Simulation summary

* Ca2Ir2AlSi (space group P4mm): DFT (LDA) density of states within about 0.2 eV of the Fermi energy 0.473 states/eV per atom
* rhombohedral In4BAs3Sb2 (space group R3m): SG4 density of states within about 0.2 eV of the Fermi energy 0.087 states/eV per atom
* cubic CrAg3S4 (space group P-43m): BLYP density of states within about 0.2 eV of the Fermi energy 0.535 states/eV per atom, spin polarization near EF 61.29 %, highest spin magnetic moment among all atomic sites 1.311 μ_B
* hexagonal NiSn (space group P6/mmm): DFT-HSE06 density of states within about 0.2 eV of the Fermi energy 0.479 states/eV per atom
* tetragonal Hf3CB2 (space group I4/mmm): DFT-r2SCAN density of states within about 0.2 eV of the Fermi energy 0.395 states/eV per atom, orientationally averaged unscreened plasma frequency 6.246 eV, intraband plasma energy for polarisation parallel to the basal plane 6.358 eV, free-carrier plasma energy in the c direction 6.015 eV, (ρλ)_avg over directions 9.132 10⁻¹⁶ Ω m², product of resistivity and electron mean free path in the ab plane 8.851 10⁻¹⁶ Ω m²
* tetragonal ordered Au2AgZn0.5Cd0.5 (space group I4/mmm), +3% uniaxial strain along [110]: DFT-PBEsol density of states within about 0.2 eV of the Fermi energy 0.294 states/eV per atom, E_strain 1.451 meV atom⁻¹, σ_uniaxial (tensile > 0) 1.002 GPa
* tetragonal VTiSi (space group I4/mmm): DFT-r2SCAN density of states within about 0.2 eV of the Fermi energy 0.774 states/eV per atom, intraband plasma energy for polarisation parallel to the basal plane 4.128 eV, (ρλ)_avg over directions 11.72 10⁻¹⁶ Ω m², product of resistivity and electron mean free path in the ab plane 9.491 10⁻¹⁶ Ω m², out-of-plane (c-axis) ρλ product 22.06 10⁻¹⁶ Ω m²
* Y3NiAg2 (space group P4/mmm): DFT-r2SCAN density of states within about 0.2 eV of the Fermi energy 0.694 states/eV per atom, shear modulus (VRH average) 29.25 GPa, VRH-averaged elastic modulus E 77.89 GPa, elastic constant C11 117.1 GPa, elastic constant C12 53.30 GPa, elastic constant C13 59.06 GPa
* orthorhombic Mn2SnSe4 (space group Cmmm), on the lattice of Mn2SnS4: DFT-r2SCAN density of states within about 0.2 eV of the Fermi energy 0.123 states/eV per atom, highest spin magnetic moment among all atomic sites 4.274 μ_B
* CrB-type VB (space group Cmcm): DFT-HSE06 density of states within about 0.2 eV of the Fermi energy 0.213 states/eV per atom, mean carrier speed at the Fermi energy 4.827 10⁵ m/s
* BaIr2Sb2 (space group I4/mmm): SCAN+rVV10 density of states within about 0.2 eV of the Fermi energy 0.509 states/eV per atom
* monoclinic Ti5Al2 (space group C2/m), at 6 GPa: DFT (LDA) density of states within about 0.2 eV of the Fermi energy 0.981 states/eV per atom
* orthorhombic W2IrAg (space group Pmmm): rev-vdW-DF2 density of states within about 0.2 eV of the Fermi energy 0.554 states/eV per atom, mean carrier speed at the Fermi energy 4.580 10⁵ m/s
* cubic Ni4N (space group Pm-3m), -2.4% biaxial strain in the (001) plane, other dimensions held: optB86b-vdW+SOC density of states within about 0.2 eV of the Fermi energy 1.524 states/eV per atom, highest spin magnetic moment among all atomic sites 0.575 μ_B, largest single-atom μ_orb (magnitude) 0.081 μ_B
* orthorhombic Sr2CuRuFe2Si4 (space group C222): DFT (LDA) density of states within about 0.2 eV of the Fermi energy 0.778 states/eV per atom, spin polarization near EF -38.43 %, highest spin magnetic moment among all atomic sites 1.467 μ_B
* MgZr2Sn (space group P4/mmm): SCAN density of states within about 0.2 eV of the Fermi energy 0.771 states/eV per atom, mean carrier speed at the Fermi energy 4.253 10⁵ m/s
* tetragonal Ta4WRu (space group P4/mmm): optB88-vdW density of states within about 0.2 eV of the Fermi energy 0.502 states/eV per atom
* trigonal VMoN2 (space group P-3m1): DFT-PBEsol density of states within about 0.2 eV of the Fermi energy 0.466 states/eV per atom, mean carrier speed at the Fermi energy 5.018 10⁵ m/s, orientationally averaged unscreened plasma frequency 6.492 eV, intraband plasma energy for polarisation parallel to the basal plane 6.917 eV, free-carrier plasma energy in the c direction 5.546 eV, (ρλ)_avg over directions 6.967 10⁻¹⁶ Ω m²
* orthorhombic ordered YFe2Si1.5Ge0.5 (space group Amm2): DFT (LDA) density of states within about 0.2 eV of the Fermi energy 0.879 states/eV per atom
* hexagonal LiSnAs (space group P63mc): DFT-r2SCAN density of states within about 0.2 eV of the Fermi energy 0.234 states/eV per atom
* hexagonal SrCuSn (space group P63/mmc): DFT-PBEsol density of states within about 0.2 eV of the Fermi energy 0.906 states/eV per atom, shear modulus (VRH average) 19.54 GPa, VRH-averaged elastic modulus E 51.52 GPa, elastic constant C11 90.25 GPa, elastic constant C12 53.29 GPa, elastic constant C13 35.06 GPa
* cubic PtAg3 (space group Pm-3m), +1% biaxial strain in the (111) plane: LDA (VWN) density of states within about 0.2 eV of the Fermi energy 0.329 states/eV per atom, mean carrier speed at the Fermi energy 8.563 10⁵ m/s
* La2Zr3Zn2 (space group R3m): MS0 density of states within about 0.2 eV of the Fermi energy 0.755 states/eV per atom
* cubic Co3NiMn4 (space group Im-3m): DFT-HSE06 density of states within about 0.2 eV of the Fermi energy 0.718 states/eV per atom, spin polarization near EF -68.17 %, highest spin magnetic moment among all atomic sites 3.788 μ_B
* VZn2Al (space group P4/mmm), on the lattice of NbZn2Al: HISS+SOC density of states within about 0.2 eV of the Fermi energy 0.218 states/eV per atom, mean carrier speed at the Fermi energy 6.266 10⁵ m/s
* hexagonal TiBiTe2 (space group P-6m2): DFT-r2SCAN density of states within about 0.2 eV of the Fermi energy 0.409 states/eV per atom, mean carrier speed at the Fermi energy 5.418 10⁵ m/s, spin polarization near EF 34.36 %, highest spin magnetic moment among all atomic sites 0.703 μ_B
* EuGe2-type BaSi2: OFR2 density of states within about 0.2 eV of the Fermi energy 0.304 states/eV per atom, mean carrier speed at the Fermi energy 5.414 10⁵ m/s
* In2AsN (space group P4/mmm), at 4 GPa: DFT-PBEsol density of states within about 0.2 eV of the Fermi energy 0.422 states/eV per atom, mean carrier speed at the Fermi energy 5.548 10⁵ m/s
* Zr2TiTe6 (space group C2/m): BEEF-vdW density of states within about 0.2 eV of the Fermi energy 0.353 states/eV per atom
* tetragonal TiCoAl (space group I4mm), -1% uniaxial strain along [001]: DFT (LDA) density of states within about 0.2 eV of the Fermi energy 0.898 states/eV per atom, mean carrier speed at the Fermi energy 2.357 10⁵ m/s, E_strain 0.558 meV atom⁻¹, σ_uniaxial (tensile > 0) -1.089 GPa
* Cu2GeS3 (space group Imm2): DFT (LDA) density of states within about 0.2 eV of the Fermi energy 0.095 states/eV per atom
* LaAuCu2 (space group R3m): DFT (LDA) density of states within about 0.2 eV of the Fermi energy 0.626 states/eV per atom, mean carrier speed at the Fermi energy 4.414 10⁵ m/s